Computed values

## TaRhPt4 (C2/m)
r²SCAN results
mean Bader charge (Ta): 1.82 e
mean Bader charge (Rh): 0.01 e
mean Bader charge (Pt): -0.46 e

## CsPb(BF4)3 (Cm)
r²SCAN results
energy above hull: 11 meV/atom
cohesive energy: 4.99 eV/atom
density: 3.70 g/cm³
formation energy with spin-orbit coupling: -3.049 eV/atom

## CaLaON (R3m)
r²SCAN results
mean electron effective mass: 0.64 m_e

## La8P3Se4S (R-3m)
r2SCAN+rVV10 results
reflectance (450 nm): 25 %
reflectance (550 nm): 16 %
reflectance (633 nm): 8 %
reflectance (650 nm): 7 %

## MgTi3 (P-6m2)
r²SCAN results
absorption of a small sphere in water (400 to 700 nm): 15 μm²/μm³
absorption of a small sphere in water (700 to 1350 nm): 4.3 μm²/μm³

## La3Mg7Ir4 (C2/m)
r²SCAN results
reflectance (450 nm): 55 %
reflectance (550 nm): 55 %
reflectance (633 nm): 57 %
reflectance (650 nm): 58 %

## Cu2CoF6 (C2/m)
r2SCAN+U results
energy above hull: 70 meV/atom
density: 4.60 g/cm³

## Ac2AgOsO8 (P-1)
r²SCAN results
formation energy: -2.0 eV/atom